Compound & Space group & System & Theory & Result \\
\hline
PdPtZrSc & F-43m, #216 & (110) surface plane, 9.3 Å thick & r²SCAN & mean distance to the nearest neighbour 2.716 Å; distance between the film's outermost nuclei 7.320 Å; shortest distance between two atoms 2.656 Å \\
PdSr3Ba & Pm-3m, #221 & Rb-for-Ba substitution, on 1 of 8 sublattice sites & MS0 & density of states within about 0.4 eV of the Fermi level 0.819 states/eV per atom \\
GaLuB2O5N & P1, #1 & intermediate defect pair & HSE & calculated widest gap near the Fermi level 2.793 eV; calculated gap between filled and empty levels 2.723 eV; net spin moment of the cell 2 μB; largest spin moment on one atom 0.512 μB; interaction energy of the pair (negative for attraction) 0.031 eV \\
SmCrO4 & I41/amd & - & r²SCAN & formation energy -2.69 eV/atom \\
GaCrV5Ta & Pmm2, #25 & - & r²SCAN & mean distance from Ta to its 14 nearest neighbours 2.789 Å \\
InAl3AsSb3 & Amm2 & - & r²SCAN & lattice constant a 4.359 Å; lattice constant b 8.687 Å; lattice constant c 12.29 Å \\
Ni3CoTa4Ti8 & I4/mmm, #139 & - & MACE-MPA-0 (machine-learned potential) & volume 15.5 Å³/atom \\
ZrHfSe4I4 & P1, #1 & - & HSE06+D3 & calculated band gap 1.98 eV \\